First-principles data

DFT (r2SCAN) gives Sr4Mg3Ga (space group P4/mmm, No. 123) a reflectance (450 nm) of 57 %, a reflectance (550 nm) of 64 %, a reflectance (633 nm) of 56 % and a reflectance (650 nm) of 55 %. DFT (r2SCAN) predicts that Ca4PdAg (space group C2/c, No. 15) has a reflectance (450 nm) of 53 %, a reflectance (550 nm) of 73 %, a reflectance (633 nm) of 74 % and a reflectance (650 nm) of 75 %. r²SCAN+rVV10 predicts that Ga2Nb3S6 (space group R32, No. 155) has a reflectance (450 nm) of 41 %, a reflectance (550 nm) of 40 %, a reflectance (633 nm) of 38 % and a reflectance (650 nm) of 37 %. DFT (r2SCAN) predicts that NbPdPtAl (space group P4mm, No. 99) has a reflectance (450 nm) of 43 %, a reflectance (550 nm) of 49 %, a reflectance (633 nm) of 56 % and a reflectance (650 nm) of 57 %. DFT (r2SCAN) gives Sc6SbAs2S3 (space group C2/m, No. 12) a reflectance (450 nm) of 35 %, a reflectance (550 nm) of 31 %, a reflectance (633 nm) of 31 % and a reflectance (650 nm) of 30 %. DFT (r2SCAN) gives Sr2MgAu3As4 (space group P-4m2, No. 115) a reflectance (450 nm) of 38 %, a reflectance (550 nm) of 37 %, a reflectance (633 nm) of 40 % and a reflectance (650 nm) of 40 %. DFT (r2SCAN) predicts that Sr2Pt3AuAl4 (space group P-4m2, No. 115) has a reflectance (450 nm) of 64 %, a reflectance (550 nm) of 68 %, a reflectance (633 nm) of 72 % and a reflectance (650 nm) of 72 %. DFT (r2SCAN) predicts that La2Cu3Ga4Al (space group P-4m2) has a reflectance (450 nm) of 51 %, a reflectance (550 nm) of 53 %, a reflectance (633 nm) of 54 % and a reflectance (650 nm) of 54 %.